{"compound": "TbAgOS", "space_group": "P4/nmm", "method": "r²SCAN", "formation energy [eV/atom]": -2.20}